| formula | case | theory | remark | line resistivity at 295 K (5 nm CD, aspect ratio 1) [uOhm cm] | line resistivity at 295 K (10 nm CD, aspect ratio 1) [uOhm cm] | line resistivity at 295 K (20 nm CD, aspect ratio 1) [uOhm cm] |
|---|---|---|---|---|---|---|
| B2 IrAl | monocrystalline with (110) top facet, current flow along [001], zero surface specularity | r2SCAN + a Boltzmann size-effect model | not checked against measurements; its bulk resistivity comes from a calculation that missed its lab check | 62.1 | 33.7 | 19.1 |